DFT results

| compound | system | functional | remark | result |
|---|---|---|---|---|
| ruthenium thermal ALD on the Ru(0001) surface by alternating Ru3(CO)12 and O2 pulses | doses: 10 Pa for 2 s then 100 Pa for 10 s, with 5 s purges | a mean-field microkinetic model on RPBE//rev-vdW-DF2 (worse than guessing on published processes) | this model missed its lab check; the model has no sink for the precursor's carbon, so any that stays limits growth; unlimited, CVD-like growth from an endless supply of gas | net growth per cycle of ruthenium at a deposition temperature of 100 °C 1200 atoms/nm²; net growth per cycle of ruthenium at a deposition temperature of 200 °C 140000 atoms/nm²; net growth per cycle of ruthenium at a deposition temperature of 300 °C 150000 atoms/nm²; net growth per cycle of ruthenium at a deposition temperature of 400 °C 140000 atoms/nm² |
| thermal ALD of RuSi using [RuCl2(CO)3]2 followed by SiH3Cl on Ru/Si-terminated CsCl-type RuSi(110) | doses: 10 Pa for 2 s then 100 Pa for 10 s, with 5 s purges | a mean-field microkinetic model on RPBE//rev-vdW-DF2 (worse than guessing on published processes) | this model missed its lab check; growth from the precursor alone may be false; the model has no sink for the precursor's carbon, so any that stays limits growth; some by-products' volatility is assumed; self-limited growth, off the film's composition; the amount may depend on the film's assumed reach | net growth per cycle of ruthenium at a deposition temperature of 200 °C 14 atoms/nm²; net growth per cycle of silicon at a deposition temperature of 200 °C 20 atoms/nm²; net growth per cycle of ruthenium at a deposition temperature of 300 °C 16 atoms/nm²; net growth per cycle of silicon at a deposition temperature of 300 °C 23 atoms/nm² |